1. amorphous Al2O3 surface with OH at an areal density of 7.2 nm⁻², surface O atom (bonded to 2 Al; accepting an H bond from N; 2.4 Å below the adsorbate-free surface's top heavy atom) beside reacted W(NtBu)2(NMe2)2 (turned into C12H31N4W (with H from the slab, on O)), 0.45 nm⁻² coverage: HSE06 ΔSCF on r2SCAN+rVV10 geometries (remark: its lab check passed, but had no case like this; one small patch, and a learned potential made the glass; the surface is metastable, as it has a lower form; other products may be lower) core-level O 1s binding energy (from the vacuum level of the adsorbate-free surface, calibrated to one measured line) 535.31 eV, core-level O 1s binding-energy shift (relative to the substrate's own line) -0.68 eV
2. TaCl3 adsorbed on Al-terminated Al3Ta(110): detailed balance with unit sticking on r2SCAN+rVV10//rev-vdW-DF2 (remark: the same calculation in rev-vdW-DF2 missed its lab check on binding energies) log10 of the desorption rate constant in s⁻¹ (200 °C) -23.9, log10 of the desorption rate constant in s⁻¹ (300 °C) -16.8, log10 of the desorption rate constant in s⁻¹ (400 °C) -11.9
3. gaseous CH3CHCCCH2, 10 Pa mixed with 100 Pa of N2: unimolecular rate theory on r2SCAN-D4//PBE0-D3(BJ) (remark: the same calculation in ωB97M-V missed its lab check on main-group rates; faster routes may be missing) log10 of an upper bound on the total one-step unimolecular decomposition rate in s⁻¹ (100 °C) -25.9, log10 of an upper bound on the total one-step unimolecular decomposition rate in s⁻¹ (200 °C) -16.6, log10 of an upper bound on the total one-step unimolecular decomposition rate in s⁻¹ (300 °C) -10.4, log10 of an upper bound on the total one-step unimolecular decomposition rate in s⁻¹ (400 °C) -6.1, temperature at which an upper bound on the total one-step unimolecular decomposition rate reaches 0.01 s⁻¹ 540 °C
4. splitting of Al(CH3)3* into Al(CH3)2* and CH3* on the aluminum-terminated (001) face of theta-CuAl2 already bearing 1.6 acetylacetonate groups per square nanometer, 1.83 nm² cell, acac: acetylacetonate: harmonic transition-state theory on r2SCAN+rVV10//rev-vdW-DF2 (remark: the same calculation in rev-vdW-DF2 missed its lab check on clean surfaces' barriers; may be too fast, as any rise to the separated fragments isn't counted) log10 of the reaction probability per collision from the gas (300 °C, if the layer doesn't block it) 0.0
5. low-density a-InGaZnO4 model with ρ = 5.24 g·cm⁻³, Zn atom (bonded to 4 O; 2.96 Å from the defect) at an O vacancy (charge +2; the missing O was bonded to 1 In, 1 Ga and 1 Zn; nearest metals In at 2.2 Å, Zn at 2.7 Å, Ga at 2.8 Å, Zn at 3.0 Å and Zn at 3.2 Å): HSE06 on r2SCAN geometries (remark: such values missed their lab check; a learned potential made the glass) quadrupole coupling C_Q of ⁶⁷Zn -18.6 MHz
6. a-InGaZnO (In:Ga:Zn = 2:1:2), In atom (bonded to 4 O; to 5 O without the defect; 2.44 Å from the defect) at an O vacancy (charge +2; the missing O was bonded to 2 In, 1 Ga and 1 Zn; nearest metals Ga at 2.1 Å, Zn at 2.4 Å, In at 2.4 Å, In at 2.6 Å and Ga at 3.2 Å): HSE06 on r2SCAN geometries (remark: such values missed their lab check, which had only other elements; a learned potential made the glass) quadrupole coupling C_Q of ¹¹⁵In -287 MHz
7. indium arsenide (InAs) in F-43m, Ge on As's site at the coherent twin boundary on (111), rotation twin, q = -1: r²SCAN (remark: not checked against measurements) segregation energy (on the site nearest the fault plane, negative if bound, from the side of the polar fault on which the guest's energy is lower) 0.021 eV, segregation energy (on the lowest site near the fault, negative if bound, from the side of the polar fault on which the guest's energy is lower) 0.008 eV
8. missing O atom near the interface of amorphous Al2O3 with amorphous In3GaZn2O8, 1.4 Å into the amorphous Al2O3 from interface 2, total charge +1, reaction: H in the O vacancy → the vacancy + H on a nearby anion: HISS + transition-state theory with a kT/h prefactor (remark: one path at one site in one model; not checked against measurements) log10 of the zero-point-corrected forward rate per second (at 125 °C) -14.6, log10 of the zero-point-corrected forward rate per second (at 400 °C) -3.2
9. alpha-quartz silica in P3_221, P-for-Si substitution adjacent to a vacant O site, overall spin moment 0 μB when the defect charge is +3, 1 μB when it is +2, metastable arrangement when it is +3: DD-r2SCAN (remark: the pair isn't bound at some charges; an unsure charge correction; such values missed their lab check) relaxation energy (charge +3, from the geometry of charge +2) 2.66 eV, Huang Rhys factor (charge +3, from the geometry of charge +2) 75, effective phonon energy (charge +3, along the +3/+2 configuration coordinate) 32 meV, relaxation energy (charge +2, from the geometry of charge +3) 3.51 eV, Huang Rhys factor (charge +2, from the geometry of charge +3) 75, effective phonon energy (charge +2, along the +3/+2 configuration coordinate) 44 meV
10. amorphous In-Ga-Zn oxide (In:Ga:Zn = 10:1:1), In atom (bonded to 6 O; 3.27 Å from the defect) at interstitial H (charge +1; as a hydroxyl; nearest metals In at 2.6 Å, In at 2.7 Å, In at 2.7 Å, Ga at 2.9 Å and In at 3.0 Å): r²SCAN (remark: such values missed their lab check, which had only other elements; a learned potential made the glass) quadrupole coupling C_Q of ¹¹⁵In 224 MHz, field-gradient asymmetry η 0.32
11. the gas-phase reaction Mg(OiPr)2 + H2O → Mg(OH)(OiPr) + iPrOH: PBE0-D3(BJ) (remark: not checked against measurements) reaction enthalpy at 298 K 2.3 kJ/mol, reaction entropy at 298 K and 1 bar 34 J/(mol K)
12. CH2* on the Si-terminated RhSi(011) surface (MnP structure type, axes b < a < c): r2SCAN+rVV10//rev-vdW-DF2 (remark: the same calculation in rev-vdW-DF2 missed its lab check) formation energy (against CH4(g) and H2(g)) 0.94 eV
13. Cu2O(100) with 5.6 bridging OH/nm² (model of native copper oxide), reaction Ru(tmm)(CO)3 → Ru(tmm)(CO)2* + CO (Ru(tmm)(CO)3 = tricarbonyl(trimethylenemethane)ruthenium) at a full inhibitor layer of (dimethylamino)trimethylsilane (bound by SiMe3(NMe2) + H* → SiC3H9* + C2H7N; 2.8 per nm²), in-plane cell area 1.43 nm², pressure of the gas 10 Pa: transition-state theory on r2SCAN+rVV10 (remark: not checked against measurements; from a constrained structure, not a true saddle; with estimated vibrations) log10 of the prefactor of the reaction from the adsorbed state in s⁻¹ (250 °C) 12.4, log10 of the rate constant of the reaction from the adsorbed state in s⁻¹ (250 °C) -22.8
14. bare WC(0001), ending in W, reaction MoCl5 → MoCl4* + Cl* at a full inhibitor layer of aniline (bound by aniline → C6H6N* + ½ H2; 3.4 per nm²), in-plane cell area 0.88 nm², pressure of the gas 10 Pa: transition-state theory on r2SCAN+rVV10 (remark: not checked against measurements; each molecule is taken to wait as the bound ion; from a constrained structure, not a true saddle; the adsorbed precursor is ionized, so this holds only at about one per cell; the top may be a constrained point on the way into the layer; with estimated vibrations) Arrhenius activation energy of the reaction from the adsorbed state (400 °C) 0.92 eV, log10 of the prefactor of the reaction from the adsorbed state in s⁻¹ (400 °C) 11.0, log10 of the rate constant of the reaction from the adsorbed state in s⁻¹ (400 °C) 4.1
15. clean (111) facet of Cu, reaction C3H7Cl2Si* + H2 → C3H8Cl2Si + H* at a full inhibitor layer of trichloro(propyl)silane (bound by Si(nPr)Cl3 → SiC3H7Cl2* + Cl*; 2.0 per nm²), in-plane cell area 1.48 nm², pressure of the gas 10 Pa: transition-state theory on optB88-vdW//r2SCAN+rVV10 (remark: r2SCAN+rVV10 missed its lab check on layers' densities and losses) log10 of the net rate per site in s⁻¹, ignoring competing reactions (150 °C) -6.0, log10 of the net rate per site in s⁻¹, ignoring competing reactions (250 °C) -4.3, log10 of the net rate per site in s⁻¹, ignoring competing reactions (350 °C) -3.1, log10 of the net rate per site in s⁻¹, ignoring competing reactions (450 °C) -2.3
16. Ti in P63/mmc, Cu migration by the vacancy mechanism, on Ti's site, paired with a vacancy of Ti: PBEsol on r2SCAN geometries (remark: not checked against measurements) migration barrier (within the (001) plane) 0.86 eV, upper bound on the migration barrier (in all three dimensions) 1.03 eV, top of the highest hop in which the guest moves (above the lowest guest-vacancy pair) 0.86 eV, solute-vacancy binding energy (positive if they attract) 0.06 eV
17. the gas-phase ion-pair formation e⁻ + WO2(OH) → WO2⁺ + OH⁻ + e⁻: CCSD(T)//ωB97X-D3(BJ) (remark: not checked against measurements) thermochemical threshold energy at 0 K 12.13 eV
18. wurtzite AlN in P63mc, C on Al's site, charge -1, C relaxed off the site, no free-carrier scattering, averaged over directions: PBEsol (partly with r2SCAN force constants) + T-matrix and Boltzmann transport (remark: the same calculation in r2SCAN missed its lab check on dopants that give free carriers; the defect's scattering is probably a little low) lattice thermal conductivity at 300 K (1e17 defects/cm³) 312 W/(m K), lattice thermal conductivity at 300 K (1e18 defects/cm³) 308 W/(m K), lattice thermal conductivity at 300 K (1e19 defects/cm³) 274 W/(m K), lattice thermal conductivity at 300 K (1e20 defects/cm³) 162 W/(m K), lattice thermal conductivity at 300 K (1e21 defects/cm³) 61.2 W/(m K)
19. 5-layer stack of WSe2 in AbA CaC AbA BaB AcA stacking, stacking sequence read from the bottom up, capital letters denote anions: rev-vdW-DF2 (remark: not checked against measurements) spacing between the facing atomic planes of layers 1 and 2 (from the bottom) 3.187 Å, spacing between the facing atomic planes of layers 2 and 3 (from the bottom) 3.187 Å, spacing between the facing atomic planes of layers 3 and 4 (from the bottom) 3.178 Å, spacing between the facing atomic planes of layers 4 and 5 (from the bottom) 3.187 Å
20. the 180° domain wall on (11-20) in wurtzite Al0.583Mg0.208Ti0.208N, the armchair inversion boundary, one random arrangement of 240 sites: LDA on r2SCAN+rVV10 geometries (remark: not checked against measurements) wall energy 223 mJ/m², mean barrier for the wall to move one step, held flat 193 mJ/m²
21. amorphous HfO2 with 6.7 OH per nm², reaction HfCl4 → HfCl3* + Cl* at a full inhibitor layer of aniline (bound by aniline + OH* → C6H6N* + H2O; 4.2 per nm²), 1.19 nm² cell: ωB97M-V//r2SCAN+rVV10 (remark: not checked against measurements; one patch of a glass that a learned potential made; other bonds change too) reaction energy (from the separated reactants to the adsorbed products) 0.48 eV
22. detachment of CH3C(O)CC(CH3)O from the Mo adatom of Mo(CH3C(O)CC(CH3)O)* on Mo(110), with CH3C(O)CC(CH3)O remaining on the surface: harmonic transition-state theory on r2SCAN+rVV10//rev-vdW-DF2 (remark: the same calculation in rev-vdW-DF2 missed its lab check on barriers) log10 of the forward rate constant in s⁻¹ (200 °C) 6.9, log10 of the forward rate constant in s⁻¹ (300 °C) 7.9, log10 of the forward rate constant in s⁻¹ (400 °C) 8.6, log10 of the backward rate constant in s⁻¹ (300 °C, per site at unit coverages) 4.6
23. α-AlF3(01-12) at the pentacoordinated surface site, reaction Al(NMe3)* + NMe3(g) → Al(NMe3)2* at a top Al atom (originally bonded to 5 F), surface area of 1.92 nm² per cell: HSE06-D3(BJ)//r2SCAN+rVV10 (remark: not checked against measurements; a state may be metastable) reaction energy of the ligand's uptake 1.22 eV
24. ligand-exchange intermediate for ScBr3(g) + AlH3(g) → ScHBr2(g) + AlH2Br(g), singlet state, old and new bonds both present: PBE0-D3(BJ)//ωB97X-D3(BJ) (remark: not checked against measurements) enthalpy at 298 K relative to the separated reactants -149.3 kJ/mol